DFT results

When hexagonal lanthanum monoiodide [#194] is calculated with RPBE + Boltzmann transport with electron-phonon scattering (remark: the same calculation in r2SCAN missed its lab check on Hall coefficients for a constant mean free path; the structure isn't fully relaxed; without dispersion, so weakly bound layers or chains may lie too far apart; so anisotropic that a polycrystal's value can lie far from the mean), the ordinary weak-field Hall coefficient at 295 K (negative if electron-like) (field along a) is -13.1 ×10⁻¹⁰ m³/C, the ordinary weak-field Hall coefficient at 295 K (negative if electron-like) (field along c) is -15.4 ×10⁻¹⁰ m³/C, the ordinary weak-field Hall coefficient at 295 K (negative if electron-like) (averaged over directions) is -13.8 ×10⁻¹⁰ m³/C and the phonon-limited Hall mobility at 295 K (from the means over directions) is 35 cm²/(V s).
When single Au atom on freestanding 1H-WSe2 monolayer with one Se vacancy in the top Se layer (adsorbed state reached from the upper face, periodic substrate layer of 80 atoms) is calculated with r2SCAN+rVV10, the highest filled level relative to the vacuum (on the atom's side) is -4.36 eV and the lowest empty level relative to the vacuum (on the atom's side) is -4.03 eV.
We ran DFT-r2SCAN on an O atom (bonded to 4 Zn; 3.62 Å from the defect) at an O vacancy (charge +2; the missing O was bonded to 1 In and 2 Ga; nearest metals In at 2.5 Å, Ga at 2.6 Å, Ga at 2.8 Å, Zn at 3.3 Å and Zn at 3.3 Å) in reduced-density amorphous InGaZnO4 (ρ = 4.75 g cm⁻³) (remark: not checked against measurements; a learned potential made the glass; without the cell's charged background, about 0.2 eV higher per unit of positive charge; with the core hole its sign may differ) and found that its initial-state O 1s binding-energy shift (relative to its element's mean in the defect-free film) is 0.18 eV and its initial-state O 1s binding-energy shift (relative to the same atom without the defect) is 0.24 eV.
We ran HSE06-D3(BJ)//r2SCAN+rVV10 on the reaction O-H* + HfCl4 → O-HfCl3* + HCl on β-Si3N4(0001) surface terminated with 6.0 OH nm⁻² and 6.0 NH nm⁻² (supercell area of 1.50 nm²) (remark: r2SCAN+rVV10 missed its lab check on barriers; a lower path may exist; the slab has a lower form) and found that its transition-state energy (relative to the separated reactants) is 0.02 eV.
When HCO_ad → CO_ad + H_ad on Al-terminated γ-TiAl (110) is calculated with harmonic transition-state theory on RPBE//rev-vdW-DF2, the log10 of the forward rate constant in s⁻¹ (200 °C) is 10.6, the log10 of the forward rate constant in s⁻¹ (300 °C) is 11.1, the log10 of the forward rate constant in s⁻¹ (400 °C) is 11.5 and the log10 of the backward rate constant in s⁻¹ (300 °C, per site at unit coverages) is 7.5.
When the generalized stacking fault at half of the 1/6[11-2] displacement on (111) in a random fcc Al0.917Ga0.083 alloy (unsegregated) is calculated with PBEsol on r2SCAN geometries (remark: not checked against measurements), the generalized stacking fault energy is 144 mJ/m².
We ran DFT-r2SCAN on polar Pca2₁ HfO2 containing Mg on 6.25% of cation sites together with compensating O-site vacancies on 3.12% of O sites (one Hf30Mg2O62 quasi-random supercell as a single-domain (001) film, equibiaxial strain of +2%, Voigt axes set with 1 on the long axis and 3 on the polarization vector counted from the fluorite structure) (remark: not checked against measurements) and found that its piezoelectric constant e33 is -1.39 C/m², its piezoelectric constant e31 is -2.49 C/m², its piezoelectric constant e32 is -1.44 C/m², its piezoelectric constant e15 is -0.41 C/m² and its piezoelectric constant e24 is 0.41 C/m².
When the Σ3 (111)[1-10] symmetric tilt grain boundary in rock-salt HfN is calculated with RPBE (remark: not checked against measurements; sensitive to the k-points; the bicrystal lies below the perfect crystal), the grain boundary energy is -0.040 J/m².